Calculated properties

hexagonal NiAg in P-6m2; DFT-PBE (remark: doubtful); density of states within about 0.2 eV of the Fermi energy: 1.050 states/eV per atom; spin polarization around the Fermi energy: -43.13 %
hexagonal MoC in P6₃/mmc; PW91+SOC; density of states within about 0.2 eV of the Fermi energy: 0.330 states/eV per atom
TaWO4 in Cmmm; DFT-r2SCAN; density of states within about 0.2 eV of the Fermi energy: 0.402 states/eV per atom
L11 PtCu; DFT (LDA); density of states within about 0.2 eV of the Fermi energy: 0.395 states/eV per atom; mean magnitude of the group velocity on the Fermi surface: 7.864 10⁵ m/s
tetragonal LaRu₂Si₂ in I4/mmm; DFT-r2SCAN; density of states within about 0.2 eV of the Fermi energy: 0.413 states/eV per atom
trigonal Ge₃Sn in P3m1; DFT-PBE; density of states within about 0.2 eV of the Fermi energy: 0.177 states/eV per atom
2H-Au, -0.5% biaxial strain in the (11-20) plane; DFT-PBE (remark: doubtful); density of states within about 0.2 eV of the Fermi energy: 0.316 states/eV per atom
GaAlNAs in R3m; rSCAN; density of states within about 0.2 eV of the Fermi energy: 0.297 states/eV per atom